Within r²SCAN+rVV10, LaAuCu2 (R3m) is found to have an electronic density of states near the Fermi level (within about 0.2 eV) of 0.604 states/eV per atom and an average electron speed at the Fermi level of 4.632 10⁵ m/s. Within PBEsol, Nb5Cr (Cmmm) is found to have an electronic density of states near the Fermi level (within about 0.4 eV) of 1.252 states/eV per atom. Te substituting for As (site 3 of 5) in In6Ga2As5Sb3 (Pm) (1 in 10) was studied in LDA (remark: doubtful: it includes the strain energy of another functional's geometry), where its energy of substitution equals 0.2 eV. The (110) surface plane of Ca2AuGa (P4/mmm) (7.6 Å thick layer) was studied in PBEsol, where its electronic density of states near the Fermi level (within about 0.2 eV) equals 0.733 states/eV per atom.